Simulation summary

Crystal; Space group; Case; Functional; Remark; Result
diffusion of the pair of substitutional S and a vacancy on Ni sites along the (011) twin boundary in MnP-type NiSi; -; -; r2SCAN; not checked against measurements; defect segregation energy, E_seg, from the NiSi bulk to the boundary (negative for attraction) -0.75 eV
ordered Ga0.75Al0.25P; P-43m, No. 215; Au_Al, an ordered alloy; G₀W₀@r2SCAN + r2SCAN relaxation energies; "spin-orbit coupling matters here, and is left out; less sure for a partly filled d or f shell; not converged with the cell's size; not checked against measurements"; E(-/2-) - E_VBM 1.27 eV
Cu; Fm-3m, No. 225; ordered alloy with indium at a site fraction x = 1/16 on the copper sublattice, neutral Cu15In cell of symmetry Im-3m, in tension along [110], other stresses relaxed; r2SCAN; -; "transverse strain along [001] at 1% tensile strain -0.9 %; transverse strain along [001] at 2.5% tensile strain -2.3 %; transverse strain along [001] at 5% tensile strain -4.7 %; transverse strain along [001] at 6.2% tensile strain -6.2 %; transverse strain along [001] at 7.5% tensile strain -7.7 %; transverse strain along [001] at 10% tensile strain -11.5 %"
clean (100)-oriented tungsten surface; -; one impact of a neutral 25 eV He atom, incident along the normal, on a line that passes 0.93 Å from W at the top and 1.44 Å from W 1.5 Å below the top, slab at 0 K; PBEsol on r2SCAN geometries; "not checked against measurements; one trajectory, not a mean"; residual energy change of the relaxed slab with the He and everything it emitted, at rest, versus the pristine slab and the isolated projectile 5.88 eV
monoclinic (P21/c) Hf0.75Zr0.25O2 with Sr on 3.12% of the cation sites and compensating vacancies on 1.56% of the O sites; -; stress-free, one quasi-random Hf23Zr8SrO63 cell; HSE06 on r2SCAN+rVV10 geometries; not checked against measurements; ΔE vs. Pca2_1 -53.7 meV per formula unit
CO on α-quartz SiO2(10-10) bearing 7.6 vicinal silanols per nm²; -; coverage 0.76 per nm², intact; r2SCAN+rVV10; -; "smallest interatomic distance between non-bonded adsorbate C and surface H atoms 2.08 Å; largest Δr(C–O) upon adsorption -0.003 Å"
silicon vacancy close to the Si(001)/HfSiO4 interface; -; 1.8 Å into the Si from interface 1, the upper (001) face of Si against HfSiO4, at a site bonded to 4 Si, Fermi level at the VBM of Si, against Si; HISS; "one site in one model; a nearby site is lower; a lower state of another sort isn't counted; the defect moves or rebonds away from this site; its rebonding leaves an atom further out short of a bond; not converged with the cell's size; not checked against measurements"; E^f (q = -1) 4.34 eV
HfO2; Pca21; C on O's site next to a vacancy of O, charge +3, spin 1/2, on the O site with 3 Hf at a mean 2.10 Å and the O site with 4 Hf at a mean 2.18 Å, about C1 symmetry, nucleus: Hf with 5 O at 2.05 to 2.13 Å and 1 C at 2.20 Å, 2.2 Å from the atom with the most spin; PBEsol on HSE06 geometries; "the electron may be partly the host's own; the isotropic part lacks core polarization"; "isotropic component of the ¹⁷⁷Hf hyperfine tensor 50.4 MHz; axial part (A∥ − A_iso)/2 of the ¹⁷⁷Hf hyperfine tensor 6.99 MHz"
an N vacancy near the interface of Si2N2O on Si(001); -; 4.3 Å into the amorphous Si2N2O from interface 1, at a site bonded to 3 Si; TASK; "one site in one model; the same calculation in HSE06 missed its lab check"; effective correlation energy U for defect charge q = 0 0.88 eV
N outdiffusion at Ru(10-15) (stepped surface); -; 1.0 N atoms/nm², from its most stable site 2.15 to 4.3 Å deep to that up to 2.15 Å deep; rev-vdW-DF2; this method missed its lab check; "ZPE-uncorrected overall barrier 1.11 eV; change in the energy barrier on including zero-point energy 0 eV; frequency prefactor evaluated at 300 °C 5.9e+12 s⁻¹"
amorphous GeSe; -; reaction Ge-Se + H2O → Ge-OH + H-Se of one molecule with one Ge-Se bond, at one 2.52 Å bond picked for a low transition state, with the attacked Ge bonded to 3 Se, and the leaving Se to 2 Ge at an angle of 89° to the bond; r2SCAN on r2SCAN+rVV10 geometries; "barely checked against measurements; a learned potential made the glass; probably about 0.2 eV too low, to judge by coupled cluster on molecules; the attacked bond doesn't fully break; a higher saddle may lie on the way"; "ETS (vs. free gas + empty glass) 0.68 eV; ETS − E(lowest state of the molecule beside the bond) 0.87 eV"
amorphous GaZnO_x (Ga/Zn = 5/1); -; "Ga atom (neighbours O at 1.79, 1.79, 1.88 and 1.95 Å; nearest metal Ga at 2.62 Å; 2.44 Å from the defect) at an O vacancy (charge +2; the missing O was bonded to 2 Ga and 1 Zn; nearest metals Zn at 2.1 Å, Ga at 2.4 Å, Ga at 2.6 Å, Ga at 2.9 Å and Ga at 3.2 Å)"; HSE06 ΔSCF on r2SCAN geometries; "not checked against measurements; a learned potential made the glass; without the cell's charged background, about 0.2 eV higher per unit of positive charge"; Ga 2p chemical shift in binding energy, referenced to the average of all Ga sites in the defect-free film 0.66 eV